First-principles data

Crystal & Symmetry & System & Method & Remark & Result \\
\hline
Co (cobalt) & P6_3/mmc & Mg replacing Co at the 1/3⟨11-20⟩(0001) edge dislocation, dislocation with 1/3⟨11-20⟩ Burgers vector on the (0001) slip plane, line parallel to ⟨1-100⟩, supercell length 8.7 Å per defect along the line & RPBE & the same calculation in r2SCAN missed its lab check in other metals & dislocation binding energy Eb (Eb > 0 means attraction) 0.56 eV \\
Si(100)-2×1 fully covered by H–Si–Si–NH2 dimers with the same orientation along the row & - & inhibitor layer of aniline (bound by aniline → C6H6N* + H*, opening a bond of the surface), simulation cell cross-section 1.18 nm² & ωB97M-V//r2SCAN+rVV10 & r2SCAN+rVV10 missed its lab check on layers' densities and losses; this layer may not form & maximum coverage before sites run out or added molecules gain over 0.5 eV less than the first 2.5 molecules per nm² \\